1. Hf6CN5 in No. 12, (100) face, 13.5 Å thin film: r²SCAN density of electronic states g(E) within roughly 0.2 eV on either side of the Fermi level 0.259 states/eV per atom
2. VPt3 in No. 221, Fe(Pt), sublattice concentration 1/24: PBEsol (remark: doubtful) density of electronic states g(E) within roughly 0.4 eV on either side of the Fermi level 0.976 states/eV per atom, degree of spin polarisation around EF 66.50 %, total spin moment per cell 7.534 μ_B, largest single-site spin moment (m_max) 2.515 μ_B
3. Au2Ag in No. 62, (100) face, 5.8 Å thin film: PBEsol E_surf 1.24 J/m²
4. V3Mo in No. 63, (110) face, 9.8 Å thin film: r²SCAN+D3(BJ)-ATM E_surf 3.29 J/m²
5. BaSb in No. 189, La(Ba) (site 2 of 2), sublattice concentration 1/18: PET-OMat-S (machine-learned potential) substitution energy -0.07 eV
6. HfZrC2 in No. 164, V(Zr)^× (site 1 of 2), 36-atom host supercell: HISS density of electronic states g(E) within roughly 0.4 eV on either side of the Fermi level 0.224 states/eV per atom
7. NbW3Se7Te in No. 156, V(Se)^× (site 4 of 7), 48-atom supercell, elemental reference states: optB86b-vdW (remark: doubtful: it includes the strain energy of another functional's geometry) formation energy 2.52 eV
8. MoGeO4 in I41md, (110) surface, 6.8 Å film: LDA calculated lowest direct band-gap energy E_dir 0.808 eV
9. Y2GeMoO8 in No. 82, In(Ge), sublattice concentration 1/4: r²SCAN total spin moment per cell 1 μ_B, largest single-site spin moment (m_max) 0.129 μ_B
10. RhPdZnAl in P4mm: PET-MAD-S 1.6 (machine-learned potential) bulk modulus B 154 GPa
11. AuAl in No. 129, (101) face, 8.8 Å thin film: vdW-DF-cx work function φ 4.14 eV
12. MnCo3Fe6Ni6 in No. 107: MACE-MPA-0 (machine-learned potential) enthalpy of formation 0.01 eV per atom
13. W2Ir9Pd in No. 123, Cu(Pd), sublattice concentration 1/4: PET-OMat-S (machine-learned potential) substitution energy 0.00 eV
14. Mn2Pt3Ni5 in No. 123: SevenNet-0 (machine-learned potential) elastic stiffness c44 101.4 GPa, Poisson's ratio νH in the Hill approximation 0.351
15. MnFeCo3PtNi2 in No. 10: r²SCAN magnetic moment 1.73 μB per atom
16. WMoAl10 in No. 149, V(Al)^× (site 1 of 5), 36-atom host supercell: r²SCAN mean outward NN displacement Δr around the defect -0.033 Å, greatest distance moved by any host atom 0.122 Å
17. C15 TiCo2 in No. 227, Hf(Co), sublattice concentration 1/16: r²SCAN+rVV10 density of electronic states g(E) within roughly 0.4 eV on either side of the Fermi level 1.308 states/eV per atom
18. ScPtPd2 in No. 123, V(Pd)^×, 32-atom supercell, elemental reference states: PBEsol formation energy 1.92 eV
19. Zr3Ni4Bi2Sb2 in No. 42, V(Zr)^× (site 1 of 2), 33-atom supercell, elemental reference states: r²SCAN formation energy 4.12 eV
20. Pt8TeSe7 in No. 160: SG4 (remark: doubtful: it includes the strain energy of another functional's geometry) ΔH_mix relative to PtTe (R-3m) and PtSe (R-3m) -0.613 meV atom⁻¹
21. NbCr2W2 in No. 8: r²SCAN enthalpy of formation 0.17 eV per atom
22. La2Pd6P in No. 166: MACE-MPA-0 (machine-learned potential) lowest zone-center optical phonon frequency (negative if imaginary) 64.67 cm^-1
23. Ti2RuNi2Al5 in P4/mmm: HISS density of electronic states g(E) within roughly 0.2 eV on either side of the Fermi level 0.362 states/eV per atom
24. Pt3Se4 in I41/amd, Ni substituting for Pt (6-fold site), 1 in 12: TM density of electronic states g(E) within roughly 0.4 eV on either side of the Fermi level 0.380 states/eV per atom